Computed values

Within DFT (r2SCAN), an extra In atom in organosilicate glass (SiCOH) with one methyl group to three Si (in the +2 charge state, mean over the most stable site of each cell) (remark: this method missed its lab check; the glass is a bond-switching model) is found to have a distance from In to its nearest atom of 2.28 Å.